tetragonal PtCdBa [#129], (001) plane strained biaxially by +2.4% by AM05 => DOS within ~0.2 eV of EF 0.289 states/eV per atom
hexagonal AlZn2Pt [#194] by HSE06 => DOS within ~0.2 eV of EF 0.183 states/eV per atom
Cr3Ge [Pm-3n], -4.5% biaxial strain in the (111) plane by r²SCAN (remark: doubtful: the average over energy may be far from the value at the Fermi level itself, and can even change the other way) => DOS within ~0.2 eV of EF 0.685 states/eV per atom
trigonal RuCrV2N4 [#156], ε_[1-100] = -2.4%, uniaxial by r2SCAN-L => DOS within ~0.2 eV of EF 0.619 states/eV per atom
monoclinic ordered Ta0.3Nb0.7 [#12] by TASK => DOS within ~0.2 eV of EF 1.276 states/eV per atom
tetragonal Al2InLuO6 [#123], cell parameters taken from LuBiAl2O6 by TM => DOS within ~0.2 eV of EF 0.107 states/eV per atom
tetragonal CuZrGe2 [#129] by r²SCAN => DOS within ~0.2 eV of EF 0.393 states/eV per atom
tetragonal Ag5ZrMg4 [#123], (110) plane strained biaxially by -0.5% by PBEsol => DOS within ~0.2 eV of EF 0.471 states/eV per atom, strain energy Es 0.503 meV per atom, half-trace of the in-plane stress tensor (compression negative) -0.786 GPa
hexagonal Ga2CoHf6 [#189], pressure: 4 GPa by PBEsol => DOS within ~0.2 eV of EF 1.061 states/eV per atom
WCu7 [Fm-3m] by HSE06 => DOS within ~0.2 eV of EF 0.774 states/eV per atom
CoPt3Ti3Al [C222], on the lattice of CoAg3Ti3Al by r²SCAN => DOS within ~0.2 eV of EF 0.692 states/eV per atom
PtTaF6 [C2/m], -3.6% biaxial strain in the (100) plane, other dimensions held by TASK => DOS within ~0.2 eV of EF 0.468 states/eV per atom
trigonal Zn2Au7 [#162] by HSE06 => DOS within ~0.2 eV of EF 0.232 states/eV per atom
tetragonal manganese distannide [#140] by mBEEF => DOS within ~0.2 eV of EF 0.680 states/eV per atom, degree of spin polarisation around EF -39.34 %, largest on-site spin moment 3.695 μB [observed: ordered moment 2.36 μB (CuAl2 (C16) type, for Mn, 77 K, neutron diffraction)]
rhombohedral Ti3WTaC5 [#160] by r²SCAN => DOS within ~0.2 eV of EF 0.293 states/eV per atom
tetragonal AlFe2S2 [#139], cell parameters taken from Fe2TlS2 by MS-PBEl => DOS within ~0.2 eV of EF 0.416 states/eV per atom
orthorhombic CuInO [#67] by r²SCAN => DOS within ~0.2 eV of EF 0.112 states/eV per atom
NbSnPtSe6 [R3], at 1 GPa by r2SCAN+D3(BJ) => DOS within ~0.2 eV of EF 0.388 states/eV per atom
VRh7 [P-6m2], on the lattice of VCo7 by PBEsol => DOS within ~0.2 eV of EF 0.788 states/eV per atom, G_VRH 297.9 GPa, aggregate Young's modulus Y (VRH) 799.2 GPa, elastic constant C11 1297 GPa, elastic constant C12 636.0 GPa, elastic constant C13 571.0 GPa
Zr5Ta [P-62m] by HSE06 => DOS within ~0.2 eV of EF 0.966 states/eV per atom
monoclinic In3B2Sb5 [#12] by PBEsol => DOS within ~0.2 eV of EF 0.416 states/eV per atom
rhombohedral Mo2V3 [#166] by OFR2 => DOS within ~0.2 eV of EF 0.864 states/eV per atom
cubic GaAu2Fe [#225] by PBEsol (remark: not the ground state) => DOS within ~0.2 eV of EF 1.123 states/eV per atom, average Fermi velocity 2.798 10⁵ m/s, degree of spin polarisation around EF -73.64 %, largest on-site spin moment 2.900 μB, magnetocrystalline anisotropy energy (positive for an easy axis) 0.000 meV per atom, MAE per unit volume (positive for easy-axis anisotropy) 0.000 MJ/m³
monoclinic Cu2Cd3Ca2 [#12] by vdW-DF3-opt2 => DOS within ~0.2 eV of EF 0.457 states/eV per atom
hexagonal Cu3Ta [#194] by vdW-DF-cx => DOS within ~0.2 eV of EF 0.806 states/eV per atom
tetragonal CuCaAsF [#129] by r²SCAN (remark: doubtful) => DOS within ~0.2 eV of EF 0.350 states/eV per atom
tetragonal Mo2TiSiN2 [#99] by PBEsol => DOS within ~0.2 eV of EF 0.894 states/eV per atom
tetragonal AgCrNb2 [#123] by AM05 => DOS within ~0.2 eV of EF 1.095 states/eV per atom, average Fermi velocity 2.487 10⁵ m/s
TaCo2 [Cmmm] by PBEsol => DOS within ~0.2 eV of EF 0.544 states/eV per atom
monoclinic In2Ni3Te2 [#12], cell parameters taken from Ni3Bi2Te2 by r²SCAN => DOS within ~0.2 eV of EF 0.532 states/eV per atom
TaRhAuZn [I-4m2] by PBEsol => DOS within ~0.2 eV of EF 0.893 states/eV per atom, average Fermi velocity 2.460 10⁵ m/s
orthorhombic indium(I) selenide [#42], pressure: 6 GPa by r²SCAN => DOS within ~0.2 eV of EF 0.283 states/eV per atom, average Fermi velocity 10.98 10⁵ m/s